Simulation summary

We ran ωB97X-D3(BJ) on the transition state of the gas-phase ligand exchange Al(CH3)2Cl + BCl3 → Al(CH3)Cl2 + BCl2CH3 (singlet path) and found that its interatomic distance R(Al-C) of the cleaving bond is 1.99 Å, its order of the breaking aluminum-carbon bond from Mayer analysis is 0.89, its interatomic distance R(B-Cl) of the cleaving bond is 1.83 Å, its order of the breaking boron-chlorine bond from Mayer analysis is 1.01, its r(Al–Cl) for the bond being formed is 2.43 Å and its Mayer bond index for the forming Al-Cl bond is 0.41.

We ran ωB97X-D3(BJ) on the reactant complex of the gas-phase ligand exchange Rh(EtCp)(chd) + AlCl3 → Rh(chd)Cl + Al(EtCp)Cl2 (singlet; chd: 1,3-cyclohexadiene) and found that its d(Al–C) for the bond formed by the reaction is 2.17 Å and its Mayer bond order of the new Al–C bond made by the reaction is 0.58.